Crystal	Symmetry	Theory	Remark	Result
BaRhZnIn	R3m	r²SCAN	-	principal component of the electric field gradient at the zinc site 8.50 ×10²¹ V/m²; EFG asymmetry parameter η at the Zn site 0.00; Zn NQCC (absolute value) 25.1 MHz; max. NQR freq. (Zn) 7.52 MHz; principal component of the electric field gradient at the indium site 0.53 ×10²¹ V/m²; EFG asymmetry parameter η at the In site 0.00
Cs3Ca2CdCl9	P-3m1	r2SCAN+rVV10	-	conduction-band density-of-states effective mass 0.69 m_e; 300 K effective density of conduction-band states NC 1.4e+19 cm⁻³; energy separation to the next conduction band 1.18 eV; effective mass of holes 2.4 m_e; DOS effective mass m*_DOS (holes) 8.6 m_e; valence band effective density of states Nv at 300 K 6.4e+20 cm⁻³
SrGdCuTe₂Se	#63	r2SCAN+rVV10 shifted to the HSE06 gap	-	calculated excess of the optical onset over the energy gap 0.46 eV; optical absorption edge at 10 μm⁻¹ (direct transitions only) 2.61 eV; 589 nm absorption coefficient due to k-conserving transitions 3.3 per μm; photovoltaic efficiency limit of a 0.5 μm film from direct optical transitions 18.9 %
Ni₅RuZn₆	#65	r²SCAN	-	Ni 3d partial density of states at the Fermi level per eV per Ni atom 0.36; Ru 4d partial density of states at the Fermi level per eV per Ru atom 0.70; Zn 3d partial density of states at the Fermi level per eV per Zn atom 0.013
Ni₃RhS₆	#146	HSE06	-	calculated spin-resolved band gap (one channel) 1.51 eV
CuPdP2O7	C2/c	r2SCAN+U	Some of its fitted couplings may be false, so none of these values can be relied on	θCW 1.6 K
Mg₂NbRh₄In	#123	r²SCAN	-	average Bader volume of Mg 5.1 Å3; average Bader volume of Nb 13.2 Å3; average Bader volume of Rh 20.9 Å3; average Bader volume of In 16.2 Å3
FrHgPuSe₃	#63	r2SCAN+rVV10	-	valence band effective density of states Nv at 300 K 2.6e+19 cm⁻³; splitting between the top valence band and the next same-spin band 0.05 eV; energy separation between the spin-up and spin-down valence-band maxima 1.17 eV
Y₃Pd₁₂Sn	#123	r²SCAN	-	5p orbital population per Sn atom (occupied states) 2.3; centroid of the occupied Sn 5p PDOS (EF = 0) -4.32 eV
K₂Cu₂OsO₆	#166	r2SCAN+U	-	atomic volume 14.0 Å³ per atom
Li3Sc3ZrS8	R-3m	r²SCAN	-	average net Bader charge per Li atom 0.91 e; average net Bader charge per Sc atom 1.88 e; average net Bader charge per Zr atom 2.22 e; average net Bader charge per S atom -1.32 e
CuMgCl₃	#11	r2SCAN+rVV10 shifted to the HSE06 gap	-	refractive index at 589 nm normal to the ab plane 1.78; refractive index for 589 nm light polarised parallel to the b-axis 1.84; refractive index along the a axis at 589 nm 1.84
Y₄Ni₃Pd	#25	r²SCAN	-	L* 79; a* -1; b* value 2; chroma in the CIE L*a*b* colour space 2
TaMnGaC	#186	r²SCAN	-	enthalpy of formation -0.32 eV/atom
C₄H₁₂Cl₂CuN₂₀	#104	HSE06	-	largest absolute integrated magnetization in any Cu atomic sphere 0.76 μB
Rb2InBr5	I4mm	r2SCAN+rVV10 shifted to the HSE06 gap	-	optical absorption edge at 1 μm⁻¹ (direct transitions only) 3.65 eV; calculated excess of the optical onset over the energy gap 0.15 eV; optical absorption edge at 10 μm⁻¹ (direct transitions only) 4.34 eV; 589 nm absorption coefficient due to k-conserving transitions 0.00 per μm; photovoltaic efficiency limit of a 0.5 μm film from direct optical transitions 0.6 %